- otherwise H-covered Si(001)-2×1, reaction Si2H5* + H* → SiH2* + SiH4(g) (elimination from an adsorbed fragment; the group's SiH3 leaves with the other site's H, and its Si atom bonds to that site) at the two atoms of one dimer (Ge-Si2H5 and Ge-H), 2.36 nm² cell: RPBE//r2SCAN+rVV10 (remark: not checked against measurements; a lower path may exist) barrier height 2.15 eV, reverse activation energy from the adsorbed products 1.06 eV, E$_a$,overall incl. desorption (largest energy increase from any state to a later one) 2.22 eV
- gas-phase ligand exchange between WF$_6$ and Si$_2$H$_6$ to form WHF$_5$ and SiH$_3$SiH$_2$F: transition-state theory with Eckart tunneling on ωB97M-V//ωB97X-D3(BJ) (remark: not checked against measurements) common logarithm of the limiting high-pressure reaction probability per collision at 100 °C -20.3, common logarithm of the limiting high-pressure reaction probability per collision at 200 °C -17.0, common logarithm of the limiting high-pressure reaction probability per collision at 300 °C -14.8, common logarithm of the limiting high-pressure reaction probability per collision at 400 °C -13.3
- reaction H$_2$* + Cl* → HCl* + H* on Al/Ir-terminated IrAl(110): RPBE//rev-vdW-DF2 (remark: only an estimate, as no saddle converged) activation barrier with respect to the separately adsorbed reactants 1.46 eV
- hcp Ru(0001) / B20 PdAl(001) junction, lower crystal first, 15:4 ratio of surface cells, max. strain 1%, 7° between close-packed directions of adjacent crystals: PBEsol + Landauer transport (remark: the same calculation in r2SCAN missed its lab check on sharp joins of pure metals; an idealized interface) Sharvin-corrected specific resistance 3.79 fΩ m², mean reflection coefficient for electrons arriving from the bottom Ru layer 88.8 %, mean electron reflection probability, upper PdAl side 53.7 %, G/A (Landauer) 0.1879 ×10¹⁵ S/m²
- reaction IrF$_3$Cl(g) + e⁻ → IrF$_3$⁻(g) + Cl(g): CCSD(T)//ωB97X-D3(BJ) (remark: not checked against measurements; a ground state's spin is unsure) thermochemical threshold at 0 K -0.18 eV
- reaction Ru(CH3)Cp(CO)2(g) + 2 H2(g) → Ru(s) + 3 C2H4(g) + 2 CO(g): rev-vdW-DF2 (remark: this method missed its lab check, putting depositions too far uphill) ΔE$_{rxn}$ (electronic) 2.02 eV, Gibbs reaction energy at 200 °C, all gases at 1 bar each 0.42 eV, Gibbs reaction energy at 300 °C, all gases at 1 bar each 0.06 eV, Gibbs reaction energy at 400 °C, all gases at 1 bar each -0.29 eV
- pre-reaction adduct of MoO$_2$Br$_2$ and Si(CH$_3$)(OSiH$_3$)$_3$ on the gas-phase pathway to MoO(OSi(OSiH$_3$)$_3$)(CH$_3$)Br$_2$, singlet; second reactant: a molecular model of a methyl; surface modeled: a low-k organosilicate: ωB97M-V//ωB97X-D3(BJ) (remark: not checked against measurements) relative enthalpy at 298 K (vs. separated reactants) -35.2 kJ/mol
- 3C-carborundum [F$\bar{4}$3m], interstitial N (N$_{\mathrm{i}}$), charge 0, 1 unpaired e⁻, defect conc. 1E20/cm³: PBEsol (partly with r2SCAN force constants) + T-matrix and Boltzmann transport (remark: the same calculation in r2SCAN missed its lab check; leaves out scattering by the defect's spin or reorientation; may not be converged in the phonon mesh; from a small supercell, whose images affect the defect strongly; rough, as its distortion may be an artifact of one k-point) κ$_{lat}$ at 300 K with defect-induced IFC changes alone (defect mass set to zero) 205 W/m·K
- amorphous SiO$_2$ with a surface OH density of 4.1 nm⁻², C atom (in C2H5Al; bonded to 2 H, C and Al) of the adsorbed product of the step O-H* + O-AlEt2* → (O)2AlEt* + C2H6 (earlier: AlEt3 monomer binds at O-H and loses Et as C2H6), at a coverage of 0.69/nm²: PBEsol ΔSCF on r2SCAN+rVV10 geometries (remark: not checked against measurements; one small patch, and a learned potential made the glass; the surface is metastable, as it has a lower form; the product may have lower forms) XPS chemical shift of C 1s with respect to C bound to 2 H, C and Al in gaseous triethylaluminium 0.72 eV
- an O vacancy holding two H in amorphous In-Ga-Zn oxide (In:Ga:Zn = 2:3:1): DD-PBE0 (remark: a learned potential made the glass; not checked against measurements) standard deviation of the (+2/0) charge transition level over sites 0.17 eV, standard deviation of the (+2/0) charge transition level over sites, after any downhill hop in each charge state 0.20 eV
- O vacancy with added N near the amorphous HfO$_2$/amorphous In$_3$GaZn$_2$O$_8$ interface, 0.1 Å into the a-HfO$_2$ from interface 1: r²SCAN (remark: one site in one model; a lower structure may be missing; includes a wider rearrangement of the stack; not checked against measurements) passivation energy with respect to molecular N$_2$ for E$_F$ at midgap of amorphous In$_3$GaZn$_2$O$_8$ (exothermic < 0) 2.89 eV, ΔE$_{pass}$ for NH$_3$ → passivated defect + 3/2 H$_2$, E$_F$ at midgap of a-In$_3$GaZn$_2$O$_8$ (negative = exothermic) 3.88 eV
- La/F co-substituted rutile TiO$_2$ (1 Ti-site La and 1 O-site F per 8 f.u.), energetically most favorable arrangement found, stress-free (P1), referred to the ideal rutile cell with a ≤ b: PBEsol on r2SCAN+rVV10 geometries (remark: not checked against measurements; the rutile cell is partly reconstructed) average Born effective charge of Ti along the a axis 5.18 e, ⟨Z*$_{bb}$⟩ of Ti 5.17 e, average Born effective charge of Ti along the c axis 6.29 e, average Born effective charge of La along the a axis 4.32 e, ⟨Z*$_{bb}$⟩ of La 4.13 e, average Born effective charge of La along the c axis 5.03 e
- single Cl-for-O substitution in an amorphous oxide with cation composition In:Ga:Zn = 1:4:1, O site originally coordinated by three Ga at 1.88, 1.89 and 2.00 Å, Fermi level at the CBM, relative to ½Cl$_2$ and ½O$_2$: DD-PBE0 (remark: a learned potential made the glass; not checked against measurements; one site in one model; may include the glass's own relaxation; the ion has left its site, so it's more like an interstitial near a neutral vacancy; includes a lasting rearrangement of the glass) energy of formation for charge state -1 2.82 eV
- clean ($\bar{1}$11)-oriented monoclinic ZrO$_2$ surface, F atom (in F5W; bonded to W; 2.6 Å above the adsorbate-free surface's top heavy atom; one of 2 alike) of reacted WF6 (split into F5W (on O and Zr) and F (on Zr)), at a coverage of 0.75/nm²: r2SCAN ΔSCF on r2SCAN+rVV10 geometries (remark: not checked against measurements; other products may be lower) F 1s BE shift (reference: F attached to W in WF$_6$ vapor) -3.68 eV, F 1s CLS in the initial-state approximation, relative to F bonded to W in isolated WF$_6$ molecules -2.19 eV, final-state contribution to the F 1s core-level shift relative to F bonded to W in gas-phase WF$_6$ -1.49 eV
- cobalt disilicide (CoSi$_2$) [Fm$\bar{3}$m], cubic fluorite, shear plane (001), shear direction [100], all other σ$_{ij}$ = 0: r²SCAN (remark: not checked against measurements; approximate; only a few wavevectors were tested) true stress at the onset of the first instability (soft phonon mode) 6.83 GPa, shear strain (engineering) at the first loss of stability 8.7 %
- Ni/Si-terminated NiSi(010) with one Ni atom 5.0 Å below the surface replaced by W, shortest axis b, longest axis c: rev-vdW-DF2 signed vertical distance of W above the clean slab's top atoms -4.90 Å, off-site displacement of W 0.19 Å, d$_{min}$(W–Si) 2.38 Å, d$_{min}$(W–Ni) 2.68 Å, net Bader charge of W 0.03 e, greatest distance moved by a host atom 0.23 Å
- Mo thermal ALD on Mo(110) with Mo(N(CH$_3$)$_2$)4 as the precursor and H$_2$O as the co-reactant, doses: 10 Pa for 2 s then 100 Pa for 10 s, with 5 s purges: a mean-field microkinetic model on optB88-vdW//rev-vdW-DF2 (worse than guessing on published processes) (remark: this model missed its lab check; the model has no sink for the precursor's carbon, so any that stays limits growth; saturation is unsure, as dense layers rebuild the surface; no growth of Mo, with solid MoO2 favoured; that may be false, as this functional puts deposition too far uphill) net Mo GPC at 400 °C 0.0060 atoms/nm²
- beta-Si3N4 [P63/m], Os on Si's site, net spin 0 μB at charge 0 and 1 μB at charge -1: HSE (-/0) thermodynamic transition level above the valence band edge 3.43 eV, (-/0) thermodynamic transition level below the conduction band edge 2.34 eV
- gas-phase reaction Ti(NEtMe)(OMe)3 → Ti(NEtMe)(OMe)2 + OMe: a collision-limit estimate on CCSD(T)//PBE0-D3(BJ) (remark: not checked against measurements) log10 of an upper bound on the high-pressure rate constant in s⁻¹ at 200 °C -26.5, log10 of an upper bound on the high-pressure rate constant in s⁻¹ at 300 °C -18.5, log10 of an upper bound on the high-pressure rate constant in s⁻¹ at 400 °C -13.0
- hydroxyl-covered (0001) face of alpha-Al$_2$O$_3$ with 15.3 bridged OH groups/nm², band of the O-H stretch of weakly hydrogen-bonded OH bonded to two Al (the lower in wavenumber of 2 such; one mode per cell) at the reacting site after the step O-H* + MoOCl4 → O-MoOCl3* + HCl, in-plane cell area of 1.4 nm²: r2SCAN+rVV10 (remark: such values missed their lab check in r2SCAN+rVV10; the product may have lower forms) band position (harmonic approximation) 3588 1/cm, harmonic freq. (deuterated, H → D) 2612 1/cm
- elementary step Si$_3$H$_8$* → SiH$_3$SiHSiH$_3$* + H* on the Si-terminated (011) surface of PtSi (axes b < a < c): r2SCAN+rVV10//rev-vdW-DF2 (remark: not checked against measurements) Δ$_r$E for separately adsorbed species -1.77 eV
- rock-salt TiN [Fm-3m], In migration by the vacancy mechanism, path: the lowest for long-range travel, on Ti's site, paired with a vacancy of Ti: RPBE (remark: not checked against measurements) migration barrier 3.48 eV
- a-In–Ga–Zn–O with cation ratio In:Ga:Zn = 1:1:2, 12 O atoms (those within 4 Å of the defect) at an O vacancy (charge +2; the missing O was bonded to 1 In, 1 Ga and 2 Zn; nearest metals Zn at 2.4 Å, In at 2.4 Å, Zn at 2.6 Å, Ga at 2.8 Å and Ga at 3.6 Å): r²SCAN (remark: not checked against measurements; a learned potential made the glass; includes a lasting rearrangement of the glass; without the cell's charged background, about 0.2 eV higher per unit of positive charge) mean initial-state O 1s core-level shift (CLS) in binding energy vs. the same atoms without the defect 0.39 eV
- wurtzite AlN with Mg on 16.7% of the cation sites and Ti on 16.7% of the cation sites, (0001) film at +3% biaxial strain, one quasi-random Al32Mg8Ti8N48 cell: GGA-PBEsol (remark: the same calculation in r2SCAN+rVV10 missed its lab check) ε$_∞$ perpendicular to c 5.52, electronic contribution-only relative permittivity ε$_∞$,33, 3 ∥ c 6.00
- the Al vacancy on Al-terminated CsCl-type NiAl(210), ideal cut, lowest-energy termination: GGA-PBEsol (remark: not checked against measurements) E$_{form}$^eff (T = 300 °C, vs. bulk crystal at exact stoichiometry) 0.50 eV
- Os on Fe(110) in pseudomorphic registry, 3 ML thick: r2SCAN+rVV10 work function Φ 5.48 eV, minimum interatomic distance between the first monolayer and substrate Fe 2.58 Å, Bader charge q per atom, first atomic layer -0.21 e, unsigned Hirshfeld spin moment per atom in the outermost layer 0.02 Bohr magnetons, top-layer d-band centroid relative to the Fermi energy -2.20 eV
- cubic yttrium(III) oxide, substitutional Pt on the Y site (Pt$_{\mathrm{Y}}$), Wyckoff 24d, CN = 6 (O), d$_{avg}$ = 2.28 Å: HSE (remark: a charge may not be stable) ZPL energy for electron capture by the 0 charge state 3.12 eV, structural relaxation energy after a defect of charge 0 captures an electron 1.51 eV, average phonon energy ⟨ħω⟩ for electron trapping at a defect of charge 0 47 meV, classical ΔE$_b$ for nonradiative electron capture at charge 0 0.43 eV, peak photon energy emitted if electron capture by the 0 charge state is radiative 1.61 eV, free-to-bound emission linewidth at 300 K (electron capture in charge state 0) 0.74 eV
- aqueous cleavage of the Si-O bond of SiF2-O in the ring SiF2O(SiH2O)2 (a cluster model of strained SiO2) by HF with H3O⁺, explicit solvation by 3 extra waters, 1 molar etchant in preassociated form, associative channel: ωB97M-V/SMD//B3LYP-D4 (remark: this method missed its lab check) electronic energy ΔE of the prereaction complex referenced to the free reactants -36.2 kJ/mol, electronic energy change from the isolated reactants to the first TS (silicon–fluorine bond formation and hydrogen transfer) -15.6 kJ/mol, electronic energy of INT1 (adduct) relative to the isolated reactants -25.7 kJ/mol, TS2 electronic energy (H transfer, vs. free reactants) -20.8 kJ/mol, ΔE$_{elec}$ of INT2 (adduct) vs. separated reactants -28.3 kJ/mol, electronic energy of the silicon–oxygen bond cleavage transition state (TS3) referenced to the infinitely separated reactants -28.2 kJ/mol
- polar orthorhombic (Pca21) HfO2 with Bi on 6.25% of the cation sites and compensating vacancies on 1.56% of the O sites, stress-free, one quasi-random Hf30Bi2O63 cell: r2SCAN+rVV10 (remark: not checked against measurements) ε$_∞$ (mean) 4.84
- amorphous organosilica (SiCOH) with a quarter of its siloxane linkages replaced by Si-CH$_2$-Si (represented by Si$_{32}$C$_{16}$O$_{48}$H$_{32}$), reaction Si-O + NH3 → Si-NH2 + H-O of one molecule with one Si-O bond, one scissile bond of 1.62 Å selected for a low-lying transition state, with 4 O around the target Si and 2 Si around the leaving O, whose other bond is at 135° to it: r2SCAN on r2SCAN+rVV10 geometries (remark: the same calculation in r2SCAN+rVV10 missed its lab check on reaction energies; the glass is a bond-switching model) ΔE$_r$ with respect to the isolated gas molecule and the empty glass host (exothermic if < 0) 0.52 eV
- m-hafnium dioxide, substitutional Sn on the Hf site paired with substitutional Si on the Hf site (Sn$_{\mathrm{Hf}}$–Si$_{\mathrm{Hf}}$), charge 0, C1 symmetry, local vibrational mode: the highest of 3, mainly a stretch of O-Si: r²SCAN (remark: its lab check passed, but had no case like this) ²⁸Si→³⁰Si isotope shift of the harmonic frequency for the defect's Si atom -8.2 1/cm
- gas-phase reaction TePh2 → TePh + Ph: ωB97M-V//PBE0-D3(BJ) (remark: not checked against measurements) bond dissociation enthalpy at 298 K 262.6 kJ/mol, Δ$_r$G (298 K, 1 bar) 211 kJ/mol, Δ$_r$G (500 K, 1 bar) 173 kJ/mol, Δ$_r$G (700 K, 1 bar) 136 kJ/mol